Q: What does RPBE at r2SCAN's lattice give for Si on La's site next to a vacancy of La in hexagonal La2O3 in P-3m1 (charge -2, C1 but nearly Cs symmetry, local vibrational mode: the highest of 5, mainly a stretch of O-Si) (remark: its lab check passed, but had no case like this)?
A: The harmonic wavenumber is 849 cm-1.

Q: What does RPBE at r2SCAN's lattice give for the B_i defect in zincblende boron nitride (charge 0, C2v symmetry, local vibrational mode: the 2nd highest of 3, mostly of atoms other than the defect's B) (remark: may lie within the host's longitudinal optical band)?
A: The harmonic wavenumber is 1360 cm-1.

Task: estimate the r²SCAN result for a Zn atom (bonded to 3 O; to 4 O without the defect; 1.77 Å from the defect) at an O vacancy (charge 0; the missing O was bonded to 4 Zn; nearest metals Zn at 1.3 Å, Zn at 1.7 Å, Zn at 1.8 Å, Zn at 2.9 Å and Zn at 3.5 Å) in amorphous oxide of Ga and Zn in the atomic ratio 1:5 (remark: such values missed their lab check; a learned potential made the glass).
Answer: quadrupole coupling C_Q of ⁶⁷Zn -9.0 MHz and field-gradient asymmetry η 0.32

Q: What does r2SCAN ΔSCF give for Mg on Hf's site next to Ti on Hf's site in monoclinic HfO2 in P21/c (charge -2, atom: Ti with 7 O at 1.80 to 2.37 Å, part of the defect) (remark: such values missed their lab check, which had only other elements)?
A: The core-level Ti 2p binding-energy shift (relative to Ti on Hf's site at charge 0) is -0.60 eV, the initial-state part of the Ti 2p shift (relative to Ti on Hf's site at charge 0) is -0.74 eV and the final-state (screening) part of the Ti 2p shift (relative to Ti on Hf's site at charge 0) is 0.14 eV.

Q: What does r2SCAN + Landauer transport give for O at the Σ5 (001) twist grain boundary in fcc Ir (substituting for Ir, 2.71 solute atoms per nm²) (remark: this method missed its lab check on pure metals' clean boundaries; may not be converged)?
A: The specific resistance added to the clean boundary's is 0.199 fΩ m², the specific resistance is 0.803 fΩ m², the mean electron reflection probability is 61.9 % and the Landauer conductance per area is 0.7711 ×10¹⁵ S/m².

Q: What does HSE give for interstitial chromium (Cr_i) diffusion in cubic indium(III) oxide (path: the lowest for long-range travel, charge +3) (remark: depends on the cell's size; a rival form or path lies close; the supercell may bias an open shell's anisotropy; not checked against measurements)?
A: The lowest principal value of the saddle's elastic dipole less the ground state's orientation average (positive if it expands the crystal) is -9.8 eV, the middle principal value of the saddle's elastic dipole less the ground state's orientation average (positive if it expands the crystal) is 11.8 eV and the highest principal value of the saddle's elastic dipole less the ground state's orientation average (positive if it expands the crystal) is 15.8 eV.

Task: estimate the DD-PBE0 on HSE06 geometries result for Al on Hf's site next to Y on Hf's site in HfZrO4 in Pc (polar orthorhombic phase, Hf and Zr in alternate (001) planes, charge -1, spin 1/2, about C1 symmetry) (remark: this charge is never the stable one).
Answer: net spin on all the Al atoms -0.01 electrons, net spin on all the Hf atoms 0.00 electrons, net spin on all the O atoms 1.02 electrons, net spin on all the Y atoms 0.00 electrons and net spin on all the Zr atoms -0.01 electrons

Q: What does rev-vdW-DF2//r2SCAN+rVV10 give for the reaction O-H* + AlMe3 → O-AlMe2* + CH4 (first ligand exchange) on hydroxylated rutile SnO2(110) with 4.7 on-top OH and 4.7 bridging OH per square nanometre (1.29 nm² simulation cell) (remark: not checked against measurements; other bonds change too; sensitive to the slab's thickness)?
A: The adsorption energy before reaction (negative if bound) is -1.07 eV, the reaction energy (from the separated reactants to the separated products) is -2.70 eV, the reaction energy (from the separated reactants to the adsorbed products, before desorption) is -2.88 eV and the desorption energy of the gaseous product is 0.18 eV.

Q: What does DD-PBE0 on HSE06 geometries give for a nearest-neighbor S_N–Mg_Al pair in aluminum nitride (AlN) (charge +1, spin 1/2, about Cs symmetry, nucleus: Mg with 4 N at 1.97 to 2.41 Å and 1 S at 2.35 Å, part of the defect, 2.12 Å from the atom with the most spin)?
A: The quadrupole coupling eQVzz/h of ²⁵Mg is -19.2 MHz and the net spin on the atom (in its Voronoi cell) is 0.028 electrons.

Task: estimate the rev-vdW-DF2 result for *CH3CCH → *CH2CCH + *H on the Hf/N-terminated HfN(100) facet (remark: not checked against measurements).
Answer: reaction energy (each species adsorbed separately) -0.27 eV

Q: What does B3LYP-D4/C-PCM give for the second transition state in the aqueous cleavage of the Si-N bond of SiF3-N(SiH3)2 (a cluster model of silicon nitride) by F⁻ (6 further explicit waters, etchant at 1 mol/L, associative path; at this point: Si-O forms)?
A: The Si-N distance (bond to the leaving group) is 1.762 Å, the magnitude of the imaginary frequency is 72 cm-1, the Si-O distance (forming bond) is 2.742 Å and the angle between the forming bond and the bond to the leaving group is 79 degrees.

Q: What does optB88-vdW//rev-vdW-DF2 give for Al(Me-amd)(C2H5)2 on RuAl(110), mixed Al/Ru termination (Me-amd: N,N'-dimethylacetamidinate) (remark: the same calculation in rev-vdW-DF2 missed its lab check)?
A: The adsorption energy (negative if bound) is -2.32 eV and the formation energy (against Al(s), CH4(g), NH3(g) and H2(g)) is 3.50 eV.